Simulation summary

Compound	Space group	System	Method	Result
Be3Te4Zn	P-43m	-	r2SCAN meta-GGA	net spin moment 0.0 Bohr magnetons per atom
Ac2SnTe	I41/amd	-	r2SCAN+rVV10	E_f -1.4 eV per atom
CsNaSe	P4/nmm	-	r2SCAN meta-GGA	E_f -1.3 eV per atom
TbPt2Be2	I4/mmm	neutral Tb vacancy	r2SCAN with the RPA's correction	RPA-corrected E_f(V_Tb) 4.49 eV
Nb5Ga4	P63/mcm	-	DFT-LDA	net spin moment 0.0 Bohr magnetons per atom
Hf3N5Sc2	C2/m	(101) surface plane	r2SCAN meta-GGA	surface formation energy 1.6 J/m2
hcp silver	P63/mmc	(0001) surface plane	RPA, on RPBE's structures	RPA adsorption energy of CO 0.04 eV
ClGeI2	C2/m	-	r2SCAN+rVV10	E_f -0.5 eV per atom
Bi4O4Se3	Amm2	-	HSEsol	theoretical E_gap 1.2 eV
Er3HfN4	Cmmm	-	r2SCAN meta-GGA	K0 210 GPa
Cu2HfP2	P-3m1	(10-11) surface plane, slab: large	r2SCAN meta-GGA	chlorine adsorption energy calculated with the r²SCAN functional -1.37 eV
ordered Sc2Se0.5S2.5	C2/m	-	r2SCAN meta-GGA	E_f -2.1 eV per atom